DFT results

We ran RPBE//r2SCAN+rVV10 on the etch step (*Si)3SiCl + HF(g) → (*Si)3SiF + HCl(g) (HF replacing Cl) on Si(111), with one Cl on each top Si atom (1.15 nm² cell) (remark: not checked against measurements) and found that its adsorption energy before reaction (negative if bound) is 0.01 eV, its reaction energy (from the separated reactants to the separated products) is -0.36 eV, its reaction energy (from the separated reactants to the adsorbed products, before desorption) is -0.36 eV and its desorption energy of the gaseous product is 0.01 eV.
We ran DD-r2SCAN on Rh on Al's site in alpha-Al2O3 (R-3c) (in its lowest form at each charge) (remark: not checked against measurements) and found that its transition level above valence band (0/-1) is 6.32 eV, its pressure coefficient of the transition level's height above the valence band (0/-1) is 25 meV/GPa and its pressure coefficient of the transition level's depth below the conduction band (0/-1) is 25 meV/GPa.
When gaseous Nb(NH2)2 (name: diamidoniobium) is calculated with CCSD(T)//ωB97X-D3(BJ) (remark: not checked against measurements; spin-contaminated), the vertical electron affinity is 0.43 eV, the adiabatic electron affinity is 0.54 eV and the anion vertical detachment energy is 0.51 eV.
We ran r2SCAN+rVV10 on a cluster of 4 silver atoms on the ruthenium (0001) surface with a quarter monolayer of oxygen ordered (2×2) in hcp hollow sites (lowest-energy structure found, unreacted with the surface) (remark: this method missed its lab check; the slab's magnetism may be an artefact) and found that its binding energy per atom against isolated adatoms (positive if bound) is 0.17 eV, its energy to detach one atom as an isolated adatom is 0.09 eV, its energy per atom relative to the bulk metal is 0.42 eV, its binding energy per atom against free atoms (positive if bound) is 2.75 eV and its energy to split into adsorbed clusters of 2 and 2 atoms is 0.34 eV.
When the reaction O-H* + MoO2Cl2 → O-MoO2Cl* + HCl at a full inhibitor layer of bis(dimethylamino)dimethylsilane (bound by SiMe2(NMe2)2 + H* → SiC4H12N* + C2H7N; 3.1 per nm²), less one molecule per cell, on a-Ta2O5 slab with 4.7 surface OH per nm² (supercell area of 1.27 nm²) is calculated with HSE06-D3(BJ)//r2SCAN+rVV10 (remark: not checked against measurements; one patch of a glass that a learned potential made; the slab has a lower form), the transition-state energy (relative to the separated reactants) is -0.23 eV, the activation barrier (from the adsorbed state) is 0.33 eV, the shift of the transition-state energy by the inhibitor (inhibited less uninhibited surface, each at its best site) is 1.14 eV, the reaction energy (from the separated reactants to the adsorbed products) is -0.76 eV and the reaction energy (from the separated reactants to the separated products) is -0.49 eV.
We ran HSE on a Sn-on-Pb substitution in tetragonal perovskite lead titanate and found that its highest stable charge is 2 e and its lowest stable charge is 0.00 e.
We ran r2SCAN+rVV10 on the reaction [C4H10O3Si]H* + Ru(EtCp)2 → [C4H10O3Si]Ru(EtCp)* + EtCpH (Ru(EtCp)2 = bis(ethylcyclopentadienyl)ruthenium) at a full inhibitor layer of butyltrihydroxysilane (bound by Si(nBu)(OH)3 → SiC4H11O3* + ½ H2; 5.6 per nm²) on pristine (100) surface of TiN (supercell area of 1.78 nm²) (remark: not checked against measurements; from a constrained structure, not a true saddle) and found that its transition-state energy (relative to the separated reactants) is 8.32 eV.
When vacant O site in amorphous In–Zn oxide (In:Zn = 5:1) (model 1 (174 atoms/cell)) is calculated with DD-PBE0 (remark: a learned potential made the glass; not checked against measurements), the long-range migration barrier from the deepest site (charge +2) is 1.22 eV.
We ran LAK on r2SCAN geometries on a Ga atom (neighbours O at 1.82, 1.83 and 1.90 Å; H at 1.62 Å; nearest metal Ga at 3.15 Å; 1.62 Å from the defect) at an O vacancy holding one H (charge +1; as H on metal; the missing O was bonded to 1 In and 2 Ga; nearest metals Ga at 1.7 Å, In at 2.2 Å, Ga at 2.8 Å, In at 3.4 Å and Ga at 3.6 Å) in non-crystalline In-Ga oxide of metal composition In:Ga = 1:1 (remark: such values missed their lab check; a learned potential made the glass; includes a lasting rearrangement of the glass) and found that its quadrupole coupling C_Q of ⁷¹Ga is 16.9 MHz and its field-gradient asymmetry η is 0.66.
When CF2 on hydroxylated α-quartz SiO2(0001) with 9.7 geminal (Q2) silanols per nm² (molecularly adsorbed at 0.70 per nm²) is calculated with ωB97M-V//r2SCAN+rVV10 (remark: the same calculation in r2SCAN+rVV10 missed its lab check; at best metastable, as a reacted form is lower in r2SCAN+rVV10), the adsorption energy (negative if bound) is -0.22 eV.
When La,Ta-codoped polar orthorhombic HfO2 (Pca2₁) with 3.12% La and 3.12% Ta on the cation sites (stress-free cell, one SQS of composition Hf30LaTaO64, uniform +P to -P reversal, polar ↔ spacer layers) is calculated with GGA-PBEsol (remark: the same calculation in r2SCAN+rVV10 missed its lab check; another path to the same state is lower; real films switch at far lower fields), the intrinsic coercive field from the path's steepest slope (forward) is 14.1 MV/cm and the intrinsic coercive field from the path's steepest slope (backward) is 15.1 MV/cm.
We ran vdW-DF2 on AlEt3 adsorbed on Mo(110), with half a layer of O in threefold hollows (2×1) (molecularly adsorbed at 0.89 per nm²) (remark: not checked against measurements; counts from the monomer, though the vapour can be largely dimers; at best metastable, as a reacted form is lower in r2SCAN+rVV10) and found that its adsorption energy (negative if bound) is -1.15 eV.
We ran HISS + transition-state theory with a kT/h prefactor on oxygen vacancy near the a-HfO2/a-InGaZnO4 interface (1.0 Å into the amorphous InGaZnO4 from interface 1, total charge +2, reaction: H in the O vacancy + H on a nearby anion → the vacancy + H2) (remark: one path at one site in one model; not checked against measurements) and found that its log10 of the zero-point-corrected forward rate per second (at 125 °C) is -14.8, its log10 of the zero-point-corrected forward rate per second (at 400 °C) is -3.3, its log10 of the zero-point-corrected reverse rate per second (at 125 °C) is 4.2 and its log10 of the zero-point-corrected reverse rate per second (at 400 °C) is 8.0.
When O3 adsorbed on hydroxylated β-Ga2O3(010), with 5.8 terminal OH and 5.8 bridging OH per nm² (coverage 0.73 per nm², intact) is calculated with r2SCAN+rVV10, the net Bader charge on the adsorbate is -0.13 e and the vacuum level shift on adsorption is -0.09 eV.
We ran r²SCAN on a Ga atom (bonded to 5 O; to 4 O without the defect; 3.85 Å from the defect) at an O vacancy holding one H (charge -1; as H on metal; the missing O was bonded to 1 In, 1 Ga and 1 Zn; nearest metals Zn at 1.6 Å, In at 2.0 Å, Ga at 2.5 Å, Zn at 3.1 Å and Zn at 3.5 Å) in amorphous InGaZnO4 cooled from the melt at 270 K/ps (remark: not checked against measurements; a learned potential made the glass; it may ionize in a larger cell; metals trap two of the electrons, and in HSE06 such forms are almost never as stable as charge +1; includes a lasting rearrangement of the glass; without the cell's charged background, about 0.2 eV higher per unit of positive charge; with the core hole its sign may differ) and found that its initial-state Ga 1s binding-energy shift (relative to its element's mean in the defect-free film) is -0.26 eV and its initial-state Ga 1s binding-energy shift (relative to the same atom without the defect) is -0.57 eV.
We ran PBEsol on rescaled r2SCAN geometries on a free-standing [110] NW (diameter 1.34 nm) of cubic NiSi2 (nickel disilicide) (Fm-3m, No. 225) (periodic Ni14Si27 cell of 41 atoms, current parallel to the wire, at 300 K) (remark: not checked against measurements) and found that its ballistic conductance is 7.87 G₀, its ballistic conductance per cross-sectional area is 0.434 ×10¹⁵ S/m², its ratio to the bulk's ballistic conductance per area is 0.744 and its ratio to the bulk's conductivity (at the same constant relaxation time) is 0.745.